DD-RSH-CAM gives copper in an interstitial position (Cu$_\text{i}$) in rutile stannic oxide (P4$_{2}$/mnm, No. 136) (remark: a lower state may be missing; less sure for a partly filled d or f shell; the carriers may be the host's own; a charge may not be stable; the host's gap may be too wide; this method missed its lab check) a trap level E$_{t}$ − E$_{v}$ (3+/2+) of 0.44 eV and a trap depth E$_{c}$ − E$_{t}$ (3+/2+) of 3.71 eV.

r2SCAN with HSE06 band edges predicts that boron in an interstitial position (B$_\text{i}$) in rutile germania (remark: a lower state may be missing; an unsure finite-size correction; the host's gap may be too narrow) has a trap level E$_{t}$ − E$_{v}$ (3+/+) of 3.26 eV and a trap depth E$_{c}$ − E$_{t}$ (3+/+) of 0.50 eV.

r2SCAN with HSE06 band edges + a hydrogenic model with r2SCAN's band mass predicts that lithium in an interstitial position (Li$_\text{i}$) in ordered In$_{0.125}$Al$_{0.875}$N (Cm, No. 8) (ordered alloy) (remark: a lower state may be missing; the host's gap may be too narrow) has a trap level E$_{t}$ − E$_{v}$ (+/0) of 4.48 eV and a trap depth E$_{c}$ − E$_{t}$ (+/0) of 0.05 eV.

HISS predicts that a silicon-for-aluminum substitution (Si$_\text{Al}$) in aluminum nitride (AlN) (total magnetization (μB): 1 for q = 0, 0 for q = -1) (remark: one charge is never the lowest (negative U); this method missed its lab check) has a trap level E$_{t}$ − E$_{v}$ (0/-) of 5.94 eV and a trap depth E$_{c}$ − E$_{t}$ (0/-) of 0.68 eV.

r2SCAN+rVV10+SOC predicts that In_Mo in free-standing monolayer 2H-MoTe$_{2}$ (remark: such values missed their lab check) has a trap level E$_{t}$ − E$_{v}$ (+/0) of -0.22 eV, a trap depth E$_{c}$ − E$_{t}$ (+/0) of 1.26 eV, a (+1/0) charge transition level relative to the vacuum level of -5.16 eV, a trap level E$_{t}$ − E$_{v}$ (0/-) of 0.64 eV, a trap depth E$_{c}$ − E$_{t}$ (0/-) of 0.40 eV and a (0/-1) charge transition level relative to the vacuum level of -4.30 eV.

G0W0@r2SCAN + r2SCAN+rVV10 relaxation energies predicts that a potassium-for-tungsten substitution (K$_\text{W}$) in 2H-tungsten disulphide (remark: not converged with the cell's size; not checked against measurements) has a trap level E$_{t}$ − E$_{v}$ (0/-) of 0.38 eV.

HSE06 predicts that Ge on Ga's site next to a vacancy of N in wurtzite GaN (P63mc) (in its lowest form at each charge) (remark: not checked against measurements) has a trap level E$_{t}$ − E$_{v}$ (+/0) of 2.49 eV, a pressure coefficient of the (+1/0) charge transition level with respect to the valence band edge of -2 meV/GPa and a d(E$_{C}$ − E$_{T}$)/dp, +1/0 level of 40 meV/GPa.

DD-r2SCAN predicts that Fe on La's site in hexagonal La2O3 (P-3m1) (in its lowest form at each charge) (remark: not checked against measurements) has a trap level E$_{t}$ − E$_{v}$ (2+/+) of 1.17 eV, a pressure coefficient of the (+2/+1) charge transition level with respect to the valence band edge of -8 meV/GPa and a d(E$_{C}$ − E$_{T}$)/dp, +2/+1 level of 11 meV/GPa.

dielectric-dependent range-separated hybrid r2SCAN gives Ag_Mo in free-standing monolayer 2H-MoS$_{2}$ (remark: such values missed their lab check) a trap level E$_{t}$ − E$_{v}$ (-/2-) of 2.83 eV, a trap depth E$_{c}$ − E$_{t}$ (-/2-) of -0.07 eV and a (-1/-2) charge transition level relative to the vacuum level of -3.83 eV.

r2SCAN gives hydrogen in an interstitial position next to antisite carbon on the silicon sublattice (H$_\text{i}$–C$_\text{Si}$) in 4H-silicon carbide (lowest-energy configuration for each charge state) (remark: its two charges lie on unlike sites or axes; not checked against measurements) a trap level E$_{t}$ − E$_{v}$ (0/-) of 2.17 eV, a pressure coefficient of the (0/-1) charge transition level with respect to the valence band edge of 10 meV/GPa and a d(E$_{C}$ − E$_{T}$)/dp, 0/-1 level of -8 meV/GPa.

DD-r2SCAN predicts that vanadium in an interstitial position in zinc-blende Si$_{0.5}$Ge$_{0.5}$ (ordered-alloy cell, N↑ − N↓ equivalent to 3 μB with defect charge +2 and 4 μB with defect charge +1) has a trap level E$_{t}$ − E$_{v}$ (2+/+) of 0.41 eV and a trap depth E$_{c}$ − E$_{t}$ (2+/+) of 0.69 eV.

r2SCAN predicts that iridium in an interstitial position (Ir$_\text{i}$) in β-silicon nitride (total magnetization (μB): 1 for q = +2, 2 for q = +1) (remark: this method missed its lab check) has a trap level E$_{t}$ − E$_{v}$ (2+/+) of 0.93 eV and a trap depth E$_{c}$ − E$_{t}$ (2+/+) of 4.06 eV.